Computed values

We ran ωB97X-D3(BJ) on the product complex of the gas-phase ligand exchange Pt(MeCp)(CH3)3 + AlH3 → PtH(CH3)3 + AlH2(MeCp) (total electron spin 0) and found that its C-Al Mayer bond order (additional bond between the two reactants) is 0.83 and its total Hirshfeld charge on the first reactant's atoms is -0.05 e.